Simulation summary

Within PBE, a neutral Sb vacancy (site 2 of 3) in In3GaPSb3 [Pmm2] (32-atom cell, from the pure elements) is found to have a defect formation energy of 1.76 eV.
Within r2SCAN, a neutral F interstitial in TiSn3O8 [C222] (36-atom cell, from the pure elements) (remark: doubtful: it includes the strain energy of another functional's geometry) is found to have a defect formation energy of 0.00 eV.
A neutral Ge interstitial in simple cubic Ge [Pm-3m] (32-atom cell, from the pure elements) was studied in PBE, where its defect formation energy equals 0.80 eV.
Neutral ruthenium on the aluminum site in TiRu2Al [P4/mmm, no. 123] (32-atom supercell, referenced to the pure elements) was studied in r2SCAN, where its defect formation energy equals 2.67 eV.
Neutral silicon on the gold site in SrAuSi3 [I4mm, no. 107] (25-atom supercell, referenced to the pure elements) was studied in MACE-MPA-0 (machine-learned potential), where its defect formation energy equals 1.40 eV.
Within MACE-MPA-0 (machine-learned potential), a neutral vacant nitrogen site in Ga2NP [P3m1, no. 156] (36-atom supercell, referenced to the pure elements) is found to have a defect formation energy of 1.47 eV.
Within PBE, a neutral vacant aluminum site (11-fold site) in Sr5Al9 [R-3m, no. 166] (supercell size: 28 atoms, chemical potential limit: Sr-rich) is found to have a defect formation energy of 1.10 eV.
Within rSCAN, a neutral native oxygen interstitial in corundum-type chromium sesquioxide (supercell size: 40 atoms, chemical potential limit: Cr-rich) (remark: doubtful: it includes the strain energy of another functional's geometry) is found to have a defect formation energy of 7.38 eV.